{"formula": "B2 VRu", "sg": "Pm-3m", "case": "at 8 GPa", "xc": "MS-PBEl", "density of states within about 0.2 eV of the Fermi level [states/eV per atom]": 1.505, "mean Fermi velocity [10⁵ m/s]": 3.343}
{"formula": "Ir5CoAl4", "sg": "P4/mmm", "xc": "r2SCAN", "remark": "doubtful: the run may have ended in a false, metastable or unconverged electronic or spin state", "density of states within about 0.2 eV of the Fermi level [states/eV per atom]": 0.436, "spin polarisation near the Fermi level [%]": -57.94, "largest spin moment on one atom [μB]": 2.202}